rVV10 run on SnWMoSe6 (#8) finished: frequency of the lowest Γ-point optical mode (negative values denote imaginary frequencies) = 33.64 cm⁻¹
rVV10 run on HfMoSe2Te2 (P-6m2) finished: frequency of the lowest Γ-point optical mode (negative values denote imaginary frequencies) = 18.10 cm⁻¹
PBEsol run on La4Se3SCl4 (#6), (001) biaxial strain, ε = +1.2% finished: frequency of the lowest Γ-point optical mode (negative values denote imaginary frequencies) = 56.22 cm⁻¹
PBEsol run on Ta2Pd (#139) finished: frequency of the lowest Γ-point optical mode (negative values denote imaginary frequencies) = 95.05 cm⁻¹
PBEsol run on SrPdO3 (#182) finished: frequency of the lowest Γ-point optical mode (negative values denote imaginary frequencies) = 45.73 cm⁻¹, mean electronic dielectric constant ε_∞ = 5.164, zero-frequency electronic refractive index (directional average) = 2.272
r2SCAN run on Ba2CdCu (#160) finished: frequency of the lowest Γ-point optical mode (negative values denote imaginary frequencies) = 40.15 cm⁻¹
HSE06 run on Y3AsBi2 (P-3m1) finished: frequency of the lowest Γ-point optical mode (negative values denote imaginary frequencies) = 71.45 cm⁻¹
PET-OMat-S (machine-learned potential) run on CaHfCu2 (#123) finished: frequency of the lowest Γ-point optical mode (negative values denote imaginary frequencies) = 94.01 cm⁻¹
PBEsol run on LaCuNiP2 (#119) finished: frequency of the lowest Γ-point optical mode (negative values denote imaginary frequencies) = 90.42 cm⁻¹
r2SCAN run on Ti3RuCd2 (#123) finished: frequency of the lowest Γ-point optical mode (negative values denote imaginary frequencies) = 76.95 cm⁻¹
PBEsol run on LiVCoAl (#216) finished: frequency of the lowest Γ-point optical mode (negative values denote imaginary frequencies) = 244.1 cm⁻¹
PBEsol run on CaMgCu (#107) finished: frequency of the lowest Γ-point optical mode (negative values denote imaginary frequencies) = 138.6 cm⁻¹, phonon-limited in-plane resistivity ρ_ab at 300 K = 13.90 μΩ-cm, c-axis resistivity due to electron-phonon scattering at 300 K = 15.75 μΩ-cm, electron-phonon coupling constant λ = 0.322, electron mean free path λ (300 K) = 9.322 nm
HSE06 run on Ga3BN2P2 (#156) finished: frequency of the lowest Γ-point optical mode (negative values denote imaginary frequencies) = 73.68 cm⁻¹
PBEsol run on ordered Cd0.6Zn0.4Te (#119) finished: frequency of the lowest Γ-point optical mode (negative values denote imaginary frequencies) = 30.50 cm⁻¹
SevenNet-0+D3(BJ) (machine-learned potential) run on YHfSbO6 (#149) finished: frequency of the lowest Γ-point optical mode (negative values denote imaginary frequencies) = 91.50 cm⁻¹
r²SCAN+D3(BJ) run on Sb2Se2Te (#166), at 6 GPa finished: frequency of the lowest Γ-point optical mode (negative values denote imaginary frequencies) = 67.08 cm⁻¹